Crystal & Symmetry & System & Theory & Remark & Result \\
\hline
layered hexagonal (held flat) AlN with Ca on 8.33% of the cation sites and Ti on 8.33% of the cation sites & - & clamped to the wurtzite phase's (0001) plane at -3% biaxial strain, one quasi-random Al40Ca4Ti4N48 cell & r²SCAN+rVV10 & - & volume per cation site 19.54 Å³; c/a ratio 1.538; mean in-plane stress (positive if tensile) -47.9 GPa \\
hydroxylated α-Al2O3(0001), with 15.3 bridging OH per nm² & - & reaction O-H* + O-TaCl4* → (O)2TaCl3* + HCl (later ligand exchange; following O-H* + TaCl5 → O-TaCl4* + HCl; the grafted Ta is bonded to one O and two OH of the surface), 1.37 nm² cell & ωB97M-V//r²SCAN+rVV10 & r2SCAN+rVV10 missed its lab check on barriers; a higher saddle may lie on the way & activation barrier 0.76 eV; reverse barrier (from the adsorbed products) 0.31 eV; overall barrier (largest rise from any state to a later one, desorption included) 0.79 eV \\
α-cristobalite SiO2(101) with 4.9 F per nm² & - & ligand transfer F* + TiBr4 → Br* + TiFBr3, which hands Br to a top Si atom (originally bonded to 3 O and 1 F), 1.63 nm² cell & RPBE//r²SCAN+rVV10 & r2SCAN+rVV10 missed its lab check on barriers & activation barrier (from the adsorbed state) 1.65 eV; transition-state energy (relative to the separated reactants) 1.89 eV; reverse barrier (from the adsorbed products) 1.26 eV; overall barrier (largest rise from any state to a later one, desorption included) 1.89 eV \\
amorphous oxide of In and Zn in the atomic ratio 1:1 & - & O atom (bonded to 1 In and 3 Zn at 1.92 to 2.27 Å), quenched, defect-free, sample ID 6 & LAK on r²SCAN geometries & such values missed their lab check; a learned potential made the glass & quadrupole coupling C_Q of ¹⁷O -2.88 MHz \\
gaseous AsH(NMe2) & - & name: (dimethylamido)hydridoarsenic & binary-encounter-Bethe (BEB) theory on G0W0 levels//ωB97X-D3(BJ) & not checked against measurements & electron energy at the peak of the ionization cross section 66 eV \\
c-BN & - & Mg$_{\mathrm{B}}$-v$_{\mathrm{B}}$ pair, charge -1, spin 1/2, about C1 symmetry, nucleus: Mg with 4 N at 1.86 to 1.97 Å, part of the defect, 2.81 Å from the atom with the most spin & HSE06 & the ground state is unsure; the isotropic part lacks core polarization & isotropic ²⁵Mg hyperfine coupling a 0.06 MHz; axial ²⁵Mg hyperfine coupling b (A∥ = a + 2b) -0.12 MHz \\
interstitial Y in amorphous W$_2$N & - & inserted into the largest voids, then relaxed, average over sites & PBEsol on r²SCAN geometries & the same calculation in r2SCAN missed its lab check; a learned potential made the glass; a lower path may be missing; single hops understate the barrier to diffusion & barrier of the easiest single hop 2.55 eV \\
monoclinic HfO$_2$, space group P21/c, doped with lutetium (6.25% of cation sites) and containing 1.56% compensating oxygen vacancies & - & lattice-matched to the polar phase's (001) plane under -2% biaxial strain, own minimum-energy orientation, cation disorder from a single Hf$_{30}$Lu$_2$O$_{63}$ SQS & r²SCAN+rVV10 & not checked against measurements & shortest edge of the pseudocubic cell 4.929 Å; middle edge of the pseudocubic cell 5.134 Å; longest edge of the pseudocubic cell 5.344 Å \\
rutile GeO$_2$ & #136 & v$_{\mathrm{O}}$, total magnetic moment 1 μB for q = +1 and 0 μB for q = 0 & HISS + one-dimensional multiphonon theory with HSE06 coupling & one charge is never the lowest (negative U); near or past the s-wave limit, so it only shows fast capture; such values missed their lab check badly, and real capture can be far faster & direct multiphonon capture cross-section at 300 K (electron capture at charge +1) 1.3e-12 cm² \\
N$_2$O on hydroxylated monoclinic HfO$_2$(001) with 7.6 bridging OH per nm² & - & 0.95 intact molecules per nm² & r²SCAN+rVV10 & - & net Bader charge on the adsorbate 0.00 e; vacuum level shift on adsorption -0.30 eV \\
(OH + H)/Ge(100)-(2×1) (one pair per dimer, all OH on one side of the row) & - & surface Ge atom (bonded to O and 2 Ge, and to O of the adsorbate; 1.6 Å below the adsorbate-free surface's top heavy atom) beside reacted N2O (split into N2 (with no bond to the surface) and O (on Ge)), adsorption density 0.78 nm⁻² & HSE06 ΔSCF on r²SCAN+rVV10 geometries & a 3p hole stands in for the 3d one; other products may be lower & core-level Ge 3d5/2 binding energy (from the vacuum level of the adsorbate-free surface, calibrated to one measured line) 34.88 eV; core-level Ge 3d5/2 binding-energy shift (relative to the substrate's own line) 0.93 eV \\
the aqueous cleavage of the Al-N bond of Al(OH)F(H2O)-NHAl(OH)2(H2O) (a cluster model of AlN) by HF with H3O⁺ & - & 3 further explicit waters, etchant at 1 mol/L, its parts already together, a path on which the metal first binds the new group & ωB97M-V/C-PCM//B3LYP-D4 & this method missed its lab check; the metal has fewer neighbors than in many solids, so may react far more easily than its film; the metal may hold too few waters; ωB97M-V's barriers on metals are below measured ones; forms with a further bridge, which can be much lower, were left out & Gibbs energy barrier at 25 °C (largest rise from the reactants or any minimum reached first) 54.7 kJ/mol; log10 of the Eyring rate per bond in s⁻¹ (25 °C, 1 mol/L of preassociated etchant) 3.2 \\